DFT results

Task: estimate the DFT (PBEsol) result for a neutral vacancy on the silicon sublattice (V_Si) (next to 4 Si, 2 Ta and 2 Ti) in ZrTiTa₂Si₈ (Amm2) (supercell size: 36 atoms) (remark: doubtful: it relaxed to a cell whose proportions differ from the given one's by over 8%).
Answer: electronic DOS in a window of about ±0.4 eV centered on the Fermi energy 0.348 states/eV per atom

Q: What does HSE06 hybrid DFT give for niobium at the tantalum position (Nb_Ta) in TiTaMo₂ (P4/mmm) (sublattice concentration 1/8)?
A: The electronic DOS in a window of about ±0.4 eV centered on the Fermi energy is 1.028 states/eV per atom.

Task: estimate the DFT-LDA result for a neutral V-on-Ge antisite in Ti2VSi2Ge (Cmmm) (36-atom cell).
Answer: electronic DOS in a window of about ±0.4 eV centered on the Fermi energy 0.782 states/eV per atom

Q: What does r2SCAN meta-GGA give for arsenic at the silicon position (As_Si) in HfRh₄Zn₂Si (P4/mmm) (sublattice concentration 1/4)?
A: The electronic DOS in a window of about ±0.4 eV centered on the Fermi energy is 0.255 states/eV per atom.

Q: What does HSE06 hybrid DFT give for Li substituting for Ti in TiAl2 (I41/amd) (1 in 8)?
A: The electronic DOS in a window of about ±0.4 eV centered on the Fermi energy is 0.313 states/eV per atom.

Task: estimate the r²SCAN+SOC result for aluminum at the magnesium position (Al_Mg) in MgHf₂In₃ (Cmmm) (sublattice concentration 1/6).
Answer: electronic DOS in a window of about ±0.4 eV centered on the Fermi energy 0.365 states/eV per atom

Q: What does DFT (PBEsol) give for Ca₆Pd₂Ge (P31m)?
A: The electronic DOS in a window of about ±0.4 eV centered on the Fermi energy is 0.611 states/eV per atom.

Task: estimate the N12 result for Hf substituting for Nb in TiTaNbMo6 (Fmm2) (1 in 4).
Answer: electronic DOS in a window of about ±0.4 eV centered on the Fermi energy 0.771 states/eV per atom

Task: estimate the HSE06 hybrid DFT result for a neutral Al vacancy in Ag7Al (P4/mmm) (32-atom cell).
Answer: electronic DOS in a window of about ±0.4 eV centered on the Fermi energy 0.253 states/eV per atom

Task: estimate the DFT-LDA result for Ti substituting for In in L12 Pt3In (Pm-3m) (1 in 8).
Answer: electronic DOS in a window of about ±0.4 eV centered on the Fermi energy 0.659 states/eV per atom

Q: What does DFT (PBEsol) give for silver at the copper position (Ag_Cu) in SrPt₂CuGa (I4̄m2) (sublattice concentration 1/5)?
A: The electronic DOS in a window of about ±0.4 eV centered on the Fermi energy is 0.425 states/eV per atom.

Task: estimate the HSE12s result for MgYNiCu (F4̄3m).
Answer: electronic DOS in a window of about ±0.4 eV centered on the Fermi energy 0.559 states/eV per atom

Task: estimate the DFT (PBEsol) result for a neutral vacancy on the platinum sublattice (V_Pt) in WCr₂PtN (P4/mmm) (supercell size: 40 atoms).
Answer: electronic DOS in a window of about ±0.4 eV centered on the Fermi energy 0.878 states/eV per atom, total spin magnetic moment of the cell 0.000 μ_B and maximum spin magnetic moment on a single atom 1.567 μ_B

Task: estimate the DFT-LDA result for neutral iron on the copper site (Fe_Cu) in Sc₈FeCu₂ (C2/m) (supercell size: 33 atoms).
Answer: electronic DOS in a window of about ±0.4 eV centered on the Fermi energy 0.950 states/eV per atom

Q: What does HSE06 hybrid DFT give for zirconium at the calcium position (Zr_Ca) in CaLa₅ (P4/mmm) (sublattice concentration 1/4)?
A: The electronic DOS in a window of about ±0.4 eV centered on the Fermi energy is 1.227 states/eV per atom.

Q: What does vdW-DF2 give for iron at the vanadium position (Fe_V) (site 1 of 2) in V₅RuGa₂ (P4̄m2) (sublattice concentration 1/20)?
A: The electronic DOS in a window of about ±0.4 eV centered on the Fermi energy is 1.048 states/eV per atom.